With TM, we obtain for a neutral P vacancy (site 1 of 4) in PbP2O6 (P2_1/c) (72-atom cell, chemical potentials of the pure elements) (remark: doubtful: it includes the strain energy of another functional's geometry) an E_form of 10.18 eV. With optB86b-vdW, we obtain for a neutral F vacancy in RbLiPdF6 (P312) (27-atom cell, from the pure elements) (remark: doubtful: it includes the strain energy of another functional's geometry) an E_form of 2.78 eV. With r²SCAN+SOC, we obtain for a neutral Al-on-Au antisite (8-fold site) in Ca2Au3Zn4Al (P-4m2) (30-atom cell, from the pure elements) (remark: doubtful: it includes the strain energy of another functional's geometry) an E_form of 0.54 eV. With r2SCAN, we obtain for neutral interstitial Sn in KNaSn2Cl6 (R3) (30-atom cell, chemical potentials of the pure elements) (remark: doubtful: it includes the strain energy of another functional's geometry) an E_form of 1.57 eV. Calculations on a neutral Y-on-Sc antisite (site 1 of 3) in Y2Sc3InN6 (C2) (36-atom cell, from the pure elements) with PET-OMat-S (machine-learned potential) yield an E_form of 0.41 eV. With PET-OMat-S (machine-learned potential), we obtain for a neutral Al vacancy in Sc2AlSi2 (Immm) (40-atom cell, chemical potentials of the pure elements) an E_form of 1.43 eV. Calculations on a neutral Sn interstitial in Sn2GeSi (Pm) (24-atom cell, from the pure elements) with r2SCAN yield an E_form of 2.67 eV. Calculations on a neutral Rh-on-Ga antisite in LiRh4GaO8 (F-43m) (56-atom cell, from the pure elements) with BLYP (remark: doubtful: it includes the strain energy of another functional's geometry) yield an E_form of 3.68 eV. Calculations on a neutral Fe vacancy (next to 8 Fe) in Fe5Co2Ni (I4/mmm) (32-atom cell, chemical potentials of the pure elements) with r2SCAN yield an E_form of 1.81 eV. Calculations on a neutral Bi vacancy in Ca2AgBiSe4 (P2/m) (32-atom cell, chemical potentials of the pure elements) with MACE-MPA-0 (machine-learned potential) yield an E_form of 2.10 eV. With SCAN+rVV10, we obtain for the neutral O interstitial in AgAl (P2_1/m) (in the silver-rich limit, using a cell of 32 atoms) (remark: doubtful: it includes the strain energy of another functional's geometry) an E_form of -3.41 eV. With PBEsol, we obtain for a neutral Ge antisite on the Rh site in SrRhIrGe2 (I-4m2) (25-atom cell, chemical potentials of the pure elements) an E_form of 2.42 eV. With HSE06, we obtain for a neutral Nb vacancy (next to 1 Nb and 7 Ta) in Ta7Nb9 (Pm-3m) (in the niobium-rich limit, using a cell of 32 atoms) (remark: doubtful: it includes the strain energy of another functional's geometry) an E_form of 3.12 eV. With r²SCAN+D3(BJ), we obtain for a neutral Ge vacancy (site 3 of 9) in Sn4Ge9Si3 (P1) (32-atom cell, from the pure elements) (remark: doubtful: it includes the strain energy of another functional's geometry) an E_form of 1.76 eV. With r2SCAN, we obtain for a neutral Zn vacancy (site 3 of 3) in ZrPt6Zn5 (C2/m) (36-atom cell, chemical potentials of the pure elements) (remark: doubtful) an E_form of 1.52 eV. Calculations on a neutral Cu vacancy in BaSr2Cu (R3m) (28-atom cell, chemical potentials of the pure elements) with r2SCAN yield an E_form of -0.39 eV. Calculations on a neutral Se vacancy (site 4 of 5) in Be2Zn3Se5 (R3m) (40-atom cell, from the pure elements) with r2SCAN yield an E_form of 5.32 eV. Calculations on a neutral Co antisite on the Al site (next to 6 Al, 4 Co, 2 Ni and 2 Rh) in RhCo2Ni3Al6 (Amm2) (24-atom cell, chemical potentials of the pure elements) with r2SCAN (remark: doubtful: the cells may be in different spin or electronic states, so their differences needn't come from the stated change) yield an E_form of 1.33 eV. Calculations on neutral interstitial F in NaSrVF6 (P312) (27-atom cell, chemical potentials of the pure elements) with PBEsol yield an E_form of -2.72 eV. With BEEF-vdW, we obtain for a neutral Ca antisite on the In site (6-fold site) in CaPd6In6 (C2/m) (26-atom cell, chemical potentials of the pure elements) (remark: doubtful: it includes the strain energy of another functional's geometry) an E_form of 0.15 eV. With PET-OMAD-S (machine-learned potential), we obtain for neutral interstitial S in TaW3S2Se6 (P-6m2) (48-atom cell, chemical potentials of the pure elements) (remark: doubtful: it includes the strain energy of another functional's geometry) an E_form of 1.44 eV. Calculations on the neutral H interstitial in MgIr3 (I4/mmm) (in the iridium-rich limit, using a cell of 32 atoms) with HSE06 (remark: doubtful: it includes the strain energy of another functional's geometry) yield an E_form of 0.16 eV. Calculations on a neutral Ge-on-Te antisite (site 10 of 10) in Ge4Bi3InTe10 (Pm) (36-atom cell, from the pure elements) with r²SCAN+rVV10 yield an E_form of 1.40 eV. Calculations on neutral interstitial Ni in Ba4NiO6 (R-3c) (44-atom cell, chemical potentials of the pure elements) with PBEsol yield an E_form of 1.86 eV.